ordered CuIn0.5Al0.5Se0.5S1.5 (P1, #1) / the study of doping limits (r²SCAN, against HSE06's band edges) / E_CBM − E_pin for n-type doping: 0.44 eV / p-type doping limit above the VBM: -0.13 eV / larger of the n-type and p-type doping limits: 0.44 eV
V3MoRu2 (P-3m1, #164) / r2SCAN meta-GGA / shear elastic modulus: 119 GPa / E-modulus: 311 GPa
Pr3ScCo8Sb8 (P4/mmm, #123) / r2SCAN meta-GGA (remark: 4f moments left out; the magnetic order is undecided) / maximum local magnetic moment: 1.05 Bohr magnetons / volume magnetization μ0M: 0.00 T / abs((N_↑ − N_↓)/(N_↑ + N_↓)) at EF: 7 % / energy advantage of parallel spin alignment over the best alternative arrangement: -4 meV per magnetic atom
CrPt2 (I4/mmm) / OFR2 / net magnetization: 0.00 μB per atom
Ga (Cmce, #64), (110) surface plane / r2SCAN meta-GGA / electron work function: 4.44 eV; vs measured: Ga (orthorhombic, Cmce): work function 4.2 eV
FeO (C2/c, #15), O self-interstitial / r²SCAN+U / volume change on inserting one O atom: 12.7 Å³ / Δμ_tot of the cell upon incorporation of a single O atom: 2 Bohr magnetons / magnitude of the relaxation volume of a single O interstitial: 12.71 Å³
Ta2PtC (P63/mmc) / r2SCAN meta-GGA / cell volume per atom: 14.2 Å³/atom
AgHg2GaTe4 (I-42m), (001) surface / r²SCAN+rVV10 / surface energy σ: 0.25 J m-2
ZrReSi (P-62m), (11-21) surface / RPBE / hydrogen adsorption energy calculated with the RPBE functional: -1.14 eV / sulfur adsorption energy calculated with the RPBE functional: -2.94 eV / RPBE adsorption energy difference E_ads(H) − E_ads(S): 1.80 eV
ordered Mg0.25Cd0.25Zn0.5O (I-42m, #121) / r²SCAN+rVV10 / mass per unit volume: 5.44 g/cm³ / decomposition energy ΔEd (compound minus competing phases): 85 meV per atom / cohesive energy per atom: 4.07 eV/atom
Ti3GeO8 (C222) / HSE06 with spin-orbit coupling where it matters, over all directions / conduction-band effective mass: 0.98 m_e
Sc3Zr2Sb3 (P6_3/mcm, #193), (0001) surface plane / RPBE / oxygen adsorption energy calculated with the RPBE functional: -2.82 eV
Zr4CuSi (P4/mcc) / r2SCAN meta-GGA / shear elastic modulus: 40 GPa / E-modulus: 107 GPa
Li9Mn7O16 (P-1, #2) / r²SCAN+U / shear elastic modulus: 71 GPa / E-modulus: 175 GPa
Ca2Ga2O2Se3 (Pnma, #62) / HSE06 hybrid DFT / computed energy gap: 2.99 eV
Zr2AlGe (Amm2, #38), (110) surface plane / r2SCAN meta-GGA / surface energy σ: 1.69 J m-2
perovskite SrBiO3, interstitial Se atom / r2SCAN meta-GGA (remark: with the framework broken) / binding energy Eb of one inserted Se atom: -1.87 eV
TiOF (P4_2/m, #84) / r2SCAN meta-GGA (remark: the magnetic order is undecided) / net magnetization: 0.33 μB per atom
LaRu2Al2B (P4/mmm, #123) / r2SCAN meta-GGA / compression modulus: 139 GPa
LiNbO3-type PbZnO3 / r²SCAN+rVV10 / shear elastic modulus: 59 GPa / E-modulus: 157 GPa
LaCu11Al (C2/m, #12) / r2SCAN meta-GGA / shear elastic modulus: 42 GPa / E-modulus: 113 GPa
Sr2PbO4 (Pbam) / G₀W₀@r²SCAN, before the exciton / computed G₀W₀ quasiparticle gap (excitonic effects neglected): 3.11 eV
Li2BaGeO4 (I-42m, #121), (001) surface plane / r²SCAN+rVV10 / ionization potential (IP): 4.84 eV
In2BiTe (R-3m, #166) / r2SCAN meta-GGA / net magnetization: 0.00 μB per atom